Relaxed structures from a DFT study of one Ne atom in amorphous InGaZnO4

They can include metastable forms, forms that only their symmetry keeps from distorting, and reference structures, such as a clean host or a free molecule. Many lattices were held, and may come from another functional. Learned potentials proposed many of the starting structures, and made any amorphous part.

A cell of the film (15 Ga, 15 In, 60 O and 15 Zn atoms), relaxed in r2SCAN+rVV10:
105
Lattice="11.1948 -0.2622 -0.1347 -0.2633 10.8024 -0.077 -0.1299 -0.0784 10.6733" pbc="T T T"
O 9.456 7.367 -0.138
O 1.114 3.94 0.026
O -0.081 9.576 0.002
O 5.132 0.497 0.096
O 1.869 0.911 0.051
O 7.863 10.15 0.11
O 10.22 1.73 0.323
O 3.781 6.231 0.313
O 7.178 2.687 0.377
O 4.006 2.936 0.534
Ga 0.171 7.511 0.487
Ga 9.37 9.145 0.492
Ga 3.265 8.016 0.593
Zn 6.316 9.074 0.705
Zn 8.406 1.178 0.837
Ga 5.562 6.124 0.776
Zn 8.322 6.152 0.802
Zn 2.857 4.444 0.86
In 10.545 3.949 1.082
Zn 0.346 0.714 1.169
In 3.441 1.055 1.357
O 1.693 7.957 1.472
O 4.654 8.721 1.566
O 6.867 7.309 1.659
O 10.979 5.996 1.753
O 5.679 4.714 1.885
O 8.614 4.676 1.994
Ga 7.174 3.483 2.097
O 9.623 9.695 2.232
O 8.443 1.833 2.68
O 2.927 10.402 2.72
O 2.476 4.732 2.786
O 0.811 1.185 3.009
O 11.011 3.377 3.006
In 1.535 6.722 3.185
Zn 10.223 1.501 3.333
O 3.326 2.322 3.316
Ga 4.263 9.181 3.355
O 6.135 2.79 3.495
Ga 1.551 3.053 3.505
Ga 6.956 7.136 3.517
In 4.559 4.196 3.556
Zn 9.838 5.352 3.604
Zn 1.228 10.275 3.635
Ga 9.768 8.728 3.778
O 8.778 7.152 3.872
O 3.234 7.734 4.052
O 0.397 8.609 4.123
O 5.838 8.374 4.309
O 6.175 5.739 4.435
O 5.172 -0.12 4.469
Ga 3.875 1.125 4.64
In 7.761 2.251 4.674
O 0.419 5.947 4.823
O 8.905 4.229 4.97
O 9.87 1.633 5.274
O 3.743 4.868 5.335
O 2.336 0.213 5.399
O 1.255 3.069 5.396
O 9.396 9.621 5.365
In 4.353 6.954 5.684
Zn 10.473 3.392 5.785
Zn 0.491 7.693 5.915
In 6.055 9.772 5.945
O 7.592 0.619 5.997
In 7.394 5.227 6.038
In 1.777 4.952 6.14
O 4.079 2.083 6.212
O 6.666 3.212 6.307
Ga 2.575 9.812 6.613
Ga 9.495 0.473 6.691
O 2.314 6.839 6.755
O 10.078 7.035 6.828
Ga 9.004 8.481 6.777
O 4.199 8.946 6.774
In 2.118 1.908 7.023
O 7.184 8.223 6.975
In 4.713 3.89 7.092
O 5.42 5.896 7.187
O 1.025 9.098 7.362
Ga 6.956 1.772 7.524
O -0.057 4.367 7.678
O 2.696 3.888 7.884
O 0.298 1.29 7.962
O 8.776 1.859 7.972
O 7.986 5.465 7.967
O 9.17 9.913 7.992
O 6.257 0.117 8.082
O 3.004 0.249 8.136
In 9.975 5.729 8.437
Zn 1.913 7.59 8.433
Zn 6.466 6.893 8.502
O 5.87 2.919 8.722
Zn 7.387 9.742 8.786
In 4.38 9.985 8.978
In 10.476 2.446 9.055
Zn 1.508 4.736 9.117
In 0.86 10.429 9.075
Zn 7.47 4.067 9.424
O 0.631 6.579 9.538
O 5.883 8.515 9.49
O 2.769 8.782 9.675
O 9.435 4.201 9.876
O 6.66 5.71 10.15
Ga 5.352 2.212 10.365

A cell of the film with one added Ne (15 Ga, 15 In, 1 Ne, 60 O and 15 Zn atoms), relaxed in r2SCAN+rVV10:
106
Lattice="10.9036 -0.0112 -0.0265 -0.0124 10.6995 -0.1014 -0.0265 -0.0996 10.9544" pbc="T T T"
Ga 8.049 7.411 -0.03
O 2.196 10.521 -0.05
O 5.244 0.048 0.091
Ga 9.582 4.322 0.149
Ga 3.788 9.648 0.138
O 3.146 5.545 0.226
Ga 10.842 6.707 0.416
O 1.475 7.732 0.524
O 0.707 2.155 0.623
In 9.679 1.563 0.731
Zn 4.685 1.77 0.688
Zn 1.857 3.857 0.74
O 5.77 6.713 0.791
In 6.309 4.639 1.285
O 7.748 8.693 1.266
O 10.733 9.836 1.354
O 8.026 0.66 1.468
O 4.238 8.867 1.754
O 9.478 3.803 1.908
In 3.842 6.736 1.921
In 1.478 0.713 1.958
O 5.725 2.692 2.069
O 10.089 6.947 2.052
Zn 9.022 9.8 2.284
O 3.598 1.108 2.369
Zn 6.212 8.443 2.383
In 0.883 8.223 2.645
O 1.984 3.713 2.729
Zn 6.888 1.406 2.838
O 4.504 4.949 2.814
O 7.159 5.38 2.962
Zn 0.12 3.233 3.129
O 2.108 9.872 3.072
O 10.611 1.342 3.154
O 2.279 6.797 3.231
Ga 4.061 10.196 3.19
In 3.92 2.966 3.343
In 9.135 5.567 3.323
O 6.016 10.356 3.362
O 5.3 7.423 3.758
Ga 5.731 5.516 4.127
Zn 1.905 5.218 4.177
O 8.972 9.927 4.243
O 10.86 4.859 4.33
O 7.956 1.725 4.495
O 8.562 7.061 4.72
O 0.438 8.341 4.675
Ga 9.809 0.992 4.857
O 5.523 3.668 4.918
Zn 1.95 9.554 5.008
O 3.889 9.651 4.984
O 2.943 2.001 5.059
Ga 9.637 8.414 5.199
O 8.313 4.403 5.278
In 7.07 10.569 5.279
Ga 5.008 8.2 5.477
O 10.685 2.526 5.677
Ga 7.099 2.924 5.713
O 0.712 0.144 5.832
Ga 10.024 4.218 5.904
O 5.774 6.183 5.889
O 2.686 4.652 5.998
Ga 1.469 1.791 6.133
Zn 4.201 2.837 6.207
Zn 7.719 6.098 6.151
O 5.917 1.368 6.288
Ne 1.349 6.864 6.326
O 6.545 8.877 6.329
O 9.001 0.503 6.669
O 3.755 7.791 6.845
In 4.136 5.777 7.087
O 9.587 8.458 7.095
Zn 10.521 10.183 7.266
O 10.76 5.005 7.401
O 7.765 3.175 7.491
Ga 1.555 4.324 7.546
O 1.655 2.509 7.846
Zn 7.674 8.237 7.775
O 4.68 2.955 8.029
O 8.233 6.244 7.997
Ga 5.29 1.15 8.063
In 2.727 9.109 8.062
Zn 10.235 6.834 8.19
O 3.73 0.23 8.38
In 8.614 1.509 8.466
O 1.033 10.381 8.536
O 2.666 5.308 8.644
O 5.407 5.662 8.761
O 1.157 7.663 8.826
O 6.81 0.597 8.909
In 7.269 4.566 8.956
Zn 2.273 1.24 9.429
O 7.031 8.292 9.619
In 4.17 4.097 9.735
O 3.685 8.125 9.821
Zn 5.399 7.202 9.92
O 9.352 0.02 9.979
Ga 2.324 6.707 9.987
O 8.987 2.847 10.066
O 9.76 7.587 10.179
In 0.258 9.384 10.266
O 6.084 3.562 10.442
In 7.212 10.238 10.581
O 3.167 2.551 10.692
O 0.319 4.945 10.78
O 8.127 5.445 10.878

A cell of the film with one added Ne (15 Ga, 15 In, 1 Ne, 60 O and 15 Zn atoms), relaxed in r2SCAN+rVV10:
106
Lattice="10.9036 -0.0112 -0.0265 -0.0124 10.6995 -0.1014 -0.0265 -0.0996 10.9544" pbc="T T T"
O 5.244 10.677 -0.043
O 2.206 10.586 0.132
O 3.032 5.588 0.185
Ga 3.744 9.649 0.15
O 1.393 7.814 0.424
Zn 4.794 1.771 0.543
O 0.671 2.084 0.519
Ga 10.846 6.66 0.478
Zn 1.798 3.861 0.808
O 5.74 6.698 0.774
In 6.476 4.625 1.219
O 7.775 8.623 1.187
In 9.703 1.888 1.321
O 8.139 0.593 1.405
O 10.722 9.869 1.492
O 9.155 3.9 1.727
O 4.194 8.789 1.722
O 5.889 2.659 1.934
In 3.804 6.651 1.876
In 1.635 0.906 2.081
O 10.143 6.934 2.121
Zn 6.243 8.212 2.262
Zn 8.96 9.691 2.291
O 3.844 1.013 2.396
O 2.099 3.157 2.62
In 0.917 8.327 2.605
Zn 6.851 1.228 2.714
O 4.561 4.885 2.679
O 7.18 5.526 2.923
O 2.139 6.689 3.037
Ga 4.2 10.096 3.132
In 4.104 2.913 3.224
O 2.12 9.935 3.181
O 10.71 1.507 3.254
In 9.212 5.416 3.308
O 6.202 10.178 3.272
O 5.217 7.367 3.694
Ga 5.705 5.51 4.049
Zn 0.979 3 4.213
O 9.223 9.893 4.254
O 7.936 1.675 4.39
O -0.013 4.769 4.506
Zn 1.465 6.039 4.682
O 8.742 7.005 4.679
O 5.487 3.655 4.818
O 0.679 7.978 4.822
Ga 9.726 1.091 4.851
O 4.117 9.711 4.923
Zn 2.189 9.31 5.048
O 2.711 2.167 5.207
O 8.246 4.365 5.186
Ga 9.819 8.344 5.211
In 7.137 10.489 5.232
Ga 5.062 8.163 5.415
Ga 7.059 2.876 5.637
O 10.692 2.418 5.802
O 5.661 6.157 5.857
Ga 9.878 4.075 6.006
O 2.533 4.895 6.028
Zn 7.669 6.161 6.005
Zn 3.981 3.338 6.063
O 5.998 1.343 6.187
O 6.693 8.718 6.178
O 1.254 10.409 6.322
O 8.991 0.485 6.638
O 3.535 7.937 6.63
Ga 2.144 1.31 6.772
O 9.648 8.454 7.073
In 3.983 6.016 7.15
O 7.837 3.218 7.407
O 10.683 4.994 7.405
Zn 10.43 10.217 7.466
Ga 1.464 4.304 7.56
O 4.662 3.171 7.841
Zn 7.766 8.236 7.755
O 3.524 0.481 7.857
Ga 5.2 1.349 7.875
O 8.184 6.243 7.865
In 2.466 9.256 7.984
O 1.61 2.552 8.066
Zn 10.259 6.834 8.131
Ne 5.26 9.39 8.144
In 8.531 1.507 8.469
O 2.578 5.321 8.648
O 1.158 7.659 8.639
In 7.098 4.638 8.774
O 5.287 5.791 8.751
O 0.904 10.518 8.846
O 6.611 0.853 8.938
O 9.142 10.4 9.507
O 7.01 8.279 9.555
In 4.077 4.14 9.705
O 3.608 8.21 9.736
Zn 1.769 1.427 9.863
Ga 2.259 6.79 9.92
Zn 5.343 7.287 9.965
O 9.047 2.635 10.134
O 9.808 7.52 10.157
O 6.017 3.636 10.339
In 0.084 9.461 10.428
In 7.234 10.274 10.481
O 3.199 2.576 10.74
O 8.064 5.445 10.668
O 0.276 4.897 10.819
Ga 8.051 7.311 10.789
Ga 9.467 4.204 10.885

A cell of the film with one added Ne (15 Ga, 15 In, 1 Ne, 60 O and 15 Zn atoms), relaxed in r2SCAN+rVV10:
106
Lattice="10.9036 -0.0112 -0.0265 -0.0124 10.6995 -0.1014 -0.0265 -0.0996 10.9544" pbc="T T T"
O 2.207 10.484 0.01
Ga 9.589 4.468 0.078
Ga 8.506 7.499 0.07
O 5.232 10.669 0.09
O 3.073 5.528 0.244
Ga 3.77 9.578 0.201
O 1.483 7.783 0.393
O 0.688 2.004 0.484
In 9.61 1.646 0.624
Zn 4.691 1.709 0.706
Zn 1.85 3.637 0.654
O 5.636 6.602 0.945
Ga 0.684 6.261 1.088
In 6.501 4.638 1.186
O 7.778 8.685 1.32
O 7.961 0.762 1.439
O 10.643 9.852 1.372
O 9.397 3.835 1.821
O 9.966 6.87 1.787
O 4.196 8.783 1.828
In 3.753 6.671 1.948
In 1.468 0.736 1.976
O 5.63 2.817 2.057
Zn 8.903 9.969 2.311
O 3.617 1.054 2.402
Zn 6.214 8.284 2.354
O 1.901 3.472 2.634
O 1.72 6.487 2.646
In 0.638 8.396 2.653
Zn 6.802 1.462 2.834
O 7.029 5.325 3.003
O 10.58 1.326 3.142
Zn -0.004 3.218 3.104
O 2.072 9.845 3.086
Ga 4.095 10.152 3.214
O 3.99 5.072 3.338
In 9.053 5.59 3.273
In 3.885 2.917 3.367
O 6.036 10.371 3.368
O 5.278 7.421 3.814
Zn 1.945 5.034 4.067
O 10.848 4.867 4.217
Ga 5.614 5.486 4.193
O 9.026 9.945 4.262
O 7.953 1.737 4.464
O 8.56 7.108 4.635
O 0.482 8.246 4.721
Ga 9.808 1.019 4.877
O 5.53 3.62 4.89
Ne 2.73 7.135 4.865
Zn 1.936 9.626 5.032
O 3.888 9.635 5.002
O 2.925 2.033 5.108
O 8.336 4.426 5.221
Ga 9.655 8.418 5.218
In 7.098 10.582 5.29
Ga 5.088 8.233 5.532
O 10.697 2.571 5.64
Ga 7.108 2.932 5.691
Ga 10.052 4.277 5.844
O 0.69 0.163 5.867
O 5.785 6.134 5.94
O 2.686 4.717 6.016
Zn 7.734 6.136 6.087
Ga 1.449 1.815 6.175
Zn 4.165 2.966 6.215
O 5.935 1.367 6.287
O 6.654 8.86 6.335
O 9.001 0.551 6.677
O 3.923 7.861 6.957
O 9.598 8.495 7.076
In 4.151 5.838 7.175
O 10.816 5.112 7.294
Zn 10.494 10.218 7.336
O 7.76 3.211 7.447
Ga 1.569 4.368 7.535
O 1.61 2.551 7.871
O 8.269 6.242 7.917
Zn 7.733 8.211 7.864
Ga 5.255 1.201 8.034
O 4.692 3.018 8.018
In 2.776 9.147 8.087
Zn 10.335 6.894 8.159
O 3.688 0.298 8.367
In 8.537 1.547 8.464
O 1.344 7.625 8.586
O 1.009 10.38 8.605
O 2.706 5.257 8.679
O 6.735 0.647 8.948
In 7.289 4.633 8.894
O 5.42 5.702 8.857
Zn 2.193 1.22 9.466
O 7.151 8.248 9.723
In 4.211 4.1 9.778
Ga 2.359 6.744 9.908
O 9.903 7.68 9.946
O 3.776 8.106 9.854
O 9.282 0.081 9.965
O 9.02 2.973 9.984
Zn 5.536 7.214 10.07
In 0.275 9.317 10.307
O 6.162 3.541 10.393
In 7.197 10.212 10.569
O 3.223 2.496 10.666
O 0.417 4.834 10.83
O 8.12 5.545 10.848

A cell of the film with one added Ne (15 Ga, 15 In, 1 Ne, 60 O and 15 Zn atoms), relaxed in r2SCAN+rVV10:
106
Lattice="10.9036 -0.0112 -0.0265 -0.0124 10.6995 -0.1014 -0.0265 -0.0996 10.9544" pbc="T T T"
O 8.11 5.523 -0.056
O 2.216 10.499 0.014
O 5.27 0.014 0.118
Ga 9.5 4.236 0.21
O 3.049 5.501 0.185
Ga 3.803 9.635 0.178
O 0.682 2.023 0.307
O 1.458 7.764 0.441
Ga 10.892 6.641 0.482
Zn 4.819 1.803 0.648
Zn 1.784 3.775 0.577
In 9.734 1.406 0.833
O 5.639 6.684 0.841
In 6.313 4.656 1.314
O 7.72 8.579 1.253
O 10.679 9.876 1.352
O 8.031 0.549 1.518
O 4.186 8.822 1.795
In 3.744 6.657 1.906
In 1.635 0.957 1.952
O 9.544 3.915 2.008
O 5.81 2.707 2.094
O 10.083 7.062 2.064
Zn 6.166 8.246 2.342
Zn 8.962 9.651 2.309
O 3.787 1.054 2.359
O 1.992 3.181 2.435
In 0.889 8.397 2.574
Zn 6.875 1.33 2.849
O 4.479 4.925 2.83
O 7.135 5.518 2.971
O 2.027 6.707 2.958
O 10.635 1.441 3.072
O 2.067 10.006 3.111
Zn 0.227 3.373 3.187
Ga 4.143 10.174 3.187
In 3.929 2.972 3.308
In 9.138 5.62 3.31
O 6.117 10.244 3.398
O 5.178 7.38 3.792
Ga 5.703 5.497 4.157
O 9.194 9.863 4.261
O -0.007 4.956 4.369
O 8.003 1.672 4.49
Zn 1.575 6.121 4.688
Ga 9.873 1.005 4.784
O 8.684 7.062 4.784
O 5.582 3.66 4.932
O 0.696 8.062 4.851
O 3.008 2.091 5.027
Zn 2.019 9.573 5.033
O 3.938 9.703 4.98
O 8.337 4.378 5.258
Ga 9.829 8.36 5.26
In 7.184 10.534 5.306
Ga 5.038 8.238 5.473
O 10.741 2.539 5.62
Ga 7.16 2.895 5.725
O 0.754 0.147 5.824
Ga 10.049 4.223 5.872
O 2.636 5.029 5.912
O 5.844 6.189 5.908
Ga 1.529 1.812 6.069
Zn 4.313 2.756 6.209
Zn 7.772 6.07 6.162
O 5.981 1.339 6.296
O 6.578 8.867 6.344
O 9.029 0.541 6.682
O 3.723 7.826 6.779
In 4.197 5.842 7.095
O 9.643 8.483 7.128
O 10.838 5.099 7.288
Zn 10.526 10.249 7.3
Ga 1.639 4.43 7.404
O 7.86 3.168 7.516
O 1.947 2.632 7.665
Zn 7.713 8.2 7.769
O 4.832 2.986 8.012
O 8.272 6.212 8.015
Ga 5.298 1.13 8.068
In 2.738 9.124 8.056
Zn 10.291 6.84 8.179
O 3.716 0.252 8.355
In 8.558 1.462 8.545
O 2.711 5.322 8.614
O 1.041 10.418 8.569
Ne 10.708 2.817 8.744
O 1.221 7.663 8.72
O 5.423 5.683 8.787
O 6.778 0.515 8.919
In 7.229 4.533 8.965
Zn 2.246 1.198 9.505
O 7.068 8.247 9.614
In 4.139 4.084 9.699
O 3.713 8.136 9.816
Ga 2.344 6.727 9.937
O 9.326 -0.064 9.97
Zn 5.424 7.204 9.97
O 9.851 7.524 10.165
O 8.751 2.718 10.298
In 0.279 9.384 10.29
O 6.015 3.57 10.478
In 7.223 10.179 10.608
O 3.222 2.49 10.652
O 0.226 4.881 10.778
Ga 8.132 7.289 10.862

A cell of the film with one added Ne (15 Ga, 15 In, 1 Ne, 60 O and 15 Zn atoms), relaxed in r2SCAN+rVV10:
106
Lattice="10.9036 -0.0112 -0.0265 -0.0124 10.6995 -0.1014 -0.0265 -0.0996 10.9544" pbc="T T T"
Ga 8.144 7.357 -0.055
O 8.112 5.492 -0.044
O 5.273 10.668 0.097
O 0.778 1.931 0.22
Ga 9.513 4.223 0.207
O 3.07 5.45 0.215
Ga 3.855 9.547 0.23
O 2.224 10.336 0.19
O 1.468 7.684 0.464
Zn 1.79 3.737 0.586
Ga -0.007 6.603 0.572
In 9.771 1.319 0.69
Zn 4.832 1.754 0.712
O 5.636 6.634 0.884
O 7.686 8.532 1.282
O 10.652 9.739 1.299
In 6.349 4.625 1.355
O 8.023 0.533 1.455
In 3.738 6.621 1.938
O 4.189 8.776 1.868
In 1.631 0.931 1.997
O 9.477 3.916 2
O 5.783 2.706 2.125
O 10.065 7.037 2.098
Zn 8.953 9.614 2.257
O 1.94 3.12 2.448
Zn 6.17 8.219 2.417
O 3.787 1.046 2.456
In 0.879 8.407 2.593
Zn 6.804 1.244 2.772
O 10.519 1.299 2.763
O 4.464 4.918 2.895
O 7.135 5.497 3.024
O 2.029 6.745 2.979
Zn 0.139 3.345 3.117
O 2.044 10.018 3.177
Ga 4.122 10.136 3.238
In 3.887 2.986 3.337
In 9.14 5.616 3.375
O 6.097 10.2 3.42
O 5.174 7.362 3.863
Ga 5.705 5.497 4.209
O 9.153 9.853 4.222
O 0.032 4.986 4.334
O 7.877 1.653 4.417
Ga 9.688 0.993 4.481
Zn 1.511 6.216 4.705
O 8.633 7.104 4.804
O 10.603 2.519 4.935
O 5.606 3.648 4.947
O 0.664 8.153 4.863
O 3.926 9.698 5.039
O 2.921 2.267 5.137
Zn 1.998 9.652 5.107
O 8.428 4.348 5.306
Ga 9.799 8.373 5.306
In 7.139 10.54 5.332
Ga 5.017 8.225 5.528
Ga 7.195 2.913 5.713
Ga 1.268 2.033 5.856
Ga 10.186 4.172 5.88
O 2.63 5.181 5.931
O 0.856 0.256 5.971
O 5.889 6.148 5.971
Zn 4.396 2.719 6.202
Zn 7.845 6.029 6.196
O 5.943 1.331 6.34
O 6.537 8.896 6.383
O 9.031 0.631 6.609
O 10.738 5.715 6.929
O 3.768 7.806 6.874
O 0.586 3.281 7.107
In 4.225 5.797 7.131
O 9.573 8.616 7.157
Ga 1.426 4.923 7.342
Zn 10.545 10.354 7.301
O 7.782 3.174 7.527
Zn 7.647 8.208 7.782
O 4.766 2.97 8.046
Ga 5.288 1.122 8.135
O 8.189 6.251 8.07
In 2.752 9.128 8.089
Ne 2.378 2.368 8.185
Zn 10.18 6.998 8.235
In 8.6 1.485 8.488
O 3.76 0.205 8.563
O 1.053 10.396 8.649
O 2.653 5.254 8.651
O 1.243 7.662 8.756
O 5.381 5.646 8.851
O 6.809 0.568 8.951
In 7.223 4.545 8.978
O 7.053 8.229 9.649
In 4.171 4.058 9.774
O 9.321 10.579 9.816
Zn 2.212 0.981 9.908
O 3.723 8.087 9.862
Ga 2.35 6.687 9.97
Zn 5.432 7.171 10.019
O 8.95 2.707 10.18
O 9.841 7.463 10.203
In 0.278 9.269 10.277
O 6.08 3.536 10.501
In 7.223 10.161 10.581
O 3.278 2.456 10.739
O 0.254 4.848 10.816

A cell of the film with one added Ne (15 Ga, 15 In, 1 Ne, 60 O and 15 Zn atoms), relaxed in r2SCAN+rVV10:
106
Lattice="10.6011 -0.0591 0.396 -0.0658 11.1756 0.1411 0.3938 0.1382 10.859" pbc="T T T"
O 0.206 2.71 0.526
Zn 2.397 8.947 0.503
Ga 9.23 3.676 0.766
In 9.81 7.123 0.89
Zn 5.804 2.932 0.983
O 5.957 4.908 0.956
Ga 0.611 0.942 1.068
O 3.477 7.285 1.193
O 9.371 9.185 1.229
Zn 2.283 5.758 1.355
Zn 2.987 2.485 1.531
O 4.415 0.035 1.851
O 7.127 1.837 1.947
Ga 6.819 8.027 1.939
O 0.505 6.421 2.038
O 8.108 6.745 2.04
O 9.691 0.44 2.335
O 1.844 1.096 2.49
O 4.571 2.827 2.531
O 2.217 4.14 2.455
O 2.167 9.138 2.516
O 8.852 3.973 2.554
O 7 9.682 2.687
In 6.946 5.182 2.841
Zn 5.579 1.21 2.924
Ga 8.892 9.967 2.86
In 0.237 4.499 3.012
O 5.574 7.144 3.043
Ga 3.781 7.86 2.954
Ga 2.962 10.736 3.094
In 8.604 1.844 3.405
In 0.806 7.818 3.629
Zn 3.667 4.049 3.832
O 2.807 6.656 3.978
O 9.637 8.794 4.078
O 4.281 9.352 4.077
Ga 6.141 10.014 4.349
O 10.507 2.573 4.359
Ga 1.385 1.587 4.48
O 5.319 4.835 4.459
O 8.004 11.044 4.635
O 2.552 0.075 4.722
O 0.344 5.783 4.743
O 5.614 0.551 4.785
O 7.7 5.638 4.791
O 2.751 2.771 5.127
O 7.879 2.669 5.166
In 5.629 6.943 5.171
O 6.668 8.715 5.541
O 1.374 8.37 5.662
Zn 8.572 9.269 5.651
Zn 3.023 9.4 5.734
Ga 9.228 5.807 5.757
Zn 7.352 0.971 6.038
In 4.048 1.179 6.002
In 6.585 4.034 5.987
In 2.21 6.401 6.021
O 0.562 1.58 6.303
Zn 9.562 2.673 6.354
O 4.063 7.529 6.563
O 8.988 7.351 6.735
O 5.63 2.426 6.951
Zn 1.983 3.165 6.977
O 9.09 4.434 7.011
O 3.225 4.852 7.03
O 6.198 5.92 7.032
O 9.467 10.027 7.122
O 3.797 10.404 7.229
O 8.499 1.368 7.622
Ga 10.204 0.32 7.834
O 0.931 6.607 7.83
Ga 7.523 7.02 7.81
In 10.639 8.449 7.781
O 3.136 1.758 7.856
Ga 4.526 5.738 7.991
Ne 6.132 11.154 8.119
In 4.702 8.854 8.274
O 1.001 10.212 8.311
O 6.755 8.575 8.373
O 0.87 3.583 8.488
In 10.025 5.053 8.813
In 4.724 2.658 8.928
In 2.639 11.223 9.078
O 5.366 4.581 9.2
O 8.212 6.098 9.205
O 4.179 7.07 9.252
Zn 2.11 6.754 9.435
O 9.989 0.466 9.736
O 9.469 8.551 9.668
In 8.09 1.346 9.762
Ga 7.697 9.007 9.942
Zn 7.128 4.782 9.998
Ga 1.789 3.598 10.085
O 4.091 10.016 10.051
O 8.517 3.374 10.23
O 6.027 1.83 10.302
O 2.61 5.186 10.414
O 1.325 8.25 10.382
O 3.151 2.36 10.465
Ga 10.639 9.934 10.5
O 7.24 10.674 10.466
O 10.364 5.341 10.886
O 1.562 10.953 10.938
Zn 5.254 6.594 10.954
O 6.579 8.06 11.093
Zn 5.487 11.035 11.134

A cell of the film with one added Ne (15 Ga, 15 In, 1 Ne, 60 O and 15 Zn atoms), relaxed in r2SCAN+rVV10:
106
Lattice="10.6011 -0.0591 0.396 -0.0658 11.1756 0.1411 0.3938 0.1382 10.859" pbc="T T T"
O 0.088 2.743 0.573
Zn 2.129 9.128 0.688
Ga 8.951 3.718 0.806
In 9.753 7.076 0.88
Zn 6 2.701 1.022
O 7.019 4.336 1.032
Ne 4.663 5.265 1.015
Ga 0.622 1.011 1.079
O 3.363 7.523 1.2
O 9.256 9.165 1.169
Zn 2.277 5.877 1.294
Zn 3.095 2.512 1.561
O 4.395 0.196 1.873
O 7.21 1.536 2.025
O 0.485 6.428 2.02
Ga 6.78 7.907 1.972
O 8.112 6.698 2.134
O 2.301 4.206 2.411
O 9.822 0.333 2.471
O 1.875 1.188 2.508
O 4.718 2.926 2.506
O 2.005 9.267 2.649
O 8.965 3.885 2.704
O 6.958 9.576 2.703
Ga 8.853 9.913 2.837
Zn 5.591 1.262 3.049
In 0.316 4.458 2.967
In 7.096 5.036 2.976
O 5.498 7.064 3.036
Ga 3.745 7.885 2.99
Ga 2.957 10.809 3.098
In 8.69 1.777 3.446
In 0.733 7.8 3.627
Zn 3.705 4.067 3.827
O 2.713 6.644 3.888
O 4.264 9.43 3.98
O 9.505 8.679 4.06
Ga 6.12 10.013 4.33
O 10.54 2.568 4.435
Ga 1.416 1.611 4.524
O 5.389 4.732 4.515
O 7.936 10.949 4.645
O 0.343 5.719 4.743
O 2.577 0.118 4.756
O 5.598 0.538 4.861
O 7.678 5.687 4.889
O 7.825 2.627 5.148
In 5.687 6.813 5.122
O 2.788 2.805 5.164
O 1.324 8.337 5.643
Zn 2.908 9.441 5.646
O 6.497 8.753 5.684
Zn 8.528 9.235 5.658
Ga 9.258 5.779 5.79
Zn 7.294 0.923 6.04
In 2.206 6.371 5.983
In 4.06 1.226 6.068
In 6.638 4.006 6.136
O 4.007 7.593 6.159
O 0.598 1.591 6.349
Zn 9.554 2.636 6.332
O 8.95 7.334 6.73
Zn 2.021 3.152 7.045
O 8.988 4.388 7.008
O 5.624 2.42 7.072
O 3.262 4.884 7.066
O 6.13 5.953 7.123
O 9.526 10.001 7.051
O 3.856 10.406 7.19
O 8.499 1.287 7.523
In 5.06 8.811 7.508
Ga 10.259 0.269 7.797
O 0.872 6.547 7.784
In 10.617 8.398 7.759
O 3.121 1.665 7.936
Ga 7.565 6.941 7.883
Ga 4.489 5.696 8.169
O 1.037 10.148 8.275
O 6.833 8.522 8.43
O 0.927 3.588 8.524
In 9.988 4.91 8.855
O 4.06 7.36 8.885
In 4.628 2.652 9.032
In 2.741 11.007 9.043
O 5.34 4.56 9.322
O 8.244 6.04 9.265
Zn 2.048 6.884 9.345
In 8.077 1.324 9.612
O 9.479 8.515 9.632
O 9.945 0.373 9.667
O 8.665 3.3 9.97
Zn 7.11 4.72 9.99
Ga 7.764 9.052 9.979
Ga 1.685 3.731 10.206
O 6.037 1.821 10.285
O 2.592 5.334 10.337
O 4.096 9.968 10.267
O 7.154 10.698 10.332
O 1.257 8.294 10.415
O 3.095 2.512 10.545
Zn 4.846 8.07 10.52
Ga 10.633 9.911 10.478
O 10.345 5.272 10.941
O 1.526 11.001 10.918
O 6.658 8.037 11.088
Zn 5.488 11.104 11.179
